Compound, Space group, System, Method, Result
copper(II) metavanadate, "P-1, no. 2", -, "harmonic phonons (r2SCAN+rVV10, with PBEsol+U's Born charges)", "lowest optical phonon at Γ (negative if imaginary) by r2SCAN 123 cm⁻¹; highest phonon at Γ without the LO shift by r2SCAN 921 cm⁻¹; lowest phonon among the waves that double the cell (negative if imaginary) by r2SCAN 56 cm⁻¹; most imaginary phonon (negative, or 0 if there is none) by r2SCAN 0 cm⁻¹; top of the phonon spectrum by r2SCAN 963 cm⁻¹; mean phonon frequency by r2SCAN 405 cm⁻¹"
tetragonal strontium nickel tungstate, -, -, "r2SCAN+U, with HSE06's ε∞", "highest vibration at Γ, with the longitudinal shift 853 cm⁻¹"
BeCN2, "I-4m2, no. 119", -, r2SCAN+rVV10, volume 9 Å³ per atom
LuNbC2, "R-3m, no. 166", -, r²SCAN, formation energy -0.7 eV per atom
Li2MgSiTe4, I-42m, -, HSE, magnetic moment 0.0 μB per atom
Cu2ZnSiTe2S2, C2, "temperature: 300, mass of: Te, mass: 32.1", "Boltzmann equation in r2SCAN+rVV10, with Te's mass set to 32.1", "share of the lattice thermal conductivity that is tunnelling between modes at 300 K by the Boltzmann equation in r2SCAN, with one element's mass changed 1.66 %; share of the heat-carrying phonons' scattering that is by four-phonon collisions at 300 K by the Boltzmann equation in r2SCAN, with one element's mass changed 13.0 %; free path beyond which half of the heat is carried at 300 K by the Boltzmann equation in r2SCAN, with one element's mass changed 181.3 nm; lattice thermal conductivity along a at 300 K by the Boltzmann equation in r2SCAN, with one element's mass changed 7.39 W/(m K); lattice thermal conductivity along b at 300 K by the Boltzmann equation in r2SCAN, with one element's mass changed 6.93 W/(m K); lattice thermal conductivity along c at 300 K by the Boltzmann equation in r2SCAN, with one element's mass changed 6.90 W/(m K)"
SrCa2Y6O12, P-6, (11-20) surface, r²SCAN, surface energy 1.1 J/m²
Sc2Hg3In3, Pmmm, -, "Eliashberg theory (on r2SCAN's linear response, with PBEsol's spin-orbit correction)", "Sommerfeld coefficient γ in r2SCAN, with any correction for spin-orbit coupling 14.71 mJ/(mol K²); superconducting temperature by anisotropic Eliashberg theory in r2SCAN, with any correction for spin-orbit coupling 0.5 K; electron-phonon coupling λ 0.46; superconducting temperature by isotropic Eliashberg theory 0.4 K; London penetration depth without defects 48 nm; coherence length without defects in r2SCAN, with any correction for spin-orbit coupling 1314 nm"
ordered Hf0.5Zr0.5O2, "P2_1/c, no. 14", -, r²SCAN, shear modulus 104 GPa; Young's modulus 269 GPa
Al2S3, I41md, -, HSE, volume 24 Å³ per atom
Sr2Sn, "Pnma, no. 62", -, r²SCAN, lattice thermal conductivity along a at 300 K by the Boltzmann equation in r2SCAN 1.02 W/(m K); lattice thermal conductivity along b at 300 K by the Boltzmann equation in r2SCAN 1.08 W/(m K); lattice thermal conductivity along c at 300 K by the Boltzmann equation in r2SCAN 1.06 W/(m K); free path beyond which half of the heat is carried at 300 K by the Boltzmann equation in r2SCAN 11.6 nm; mean lattice thermal conductivity with one isotope of each element at 300 K by the Boltzmann equation in r2SCAN 1.06 W/(m K); share of the heat-carrying phonons' scattering that is by four-phonon collisions at 300 K by the Boltzmann equation in r2SCAN 9.0 %
Ca2LaAuF8, "I4/mmm, no. 139", (101) face, r²SCAN, surface energy 0.5 J/m²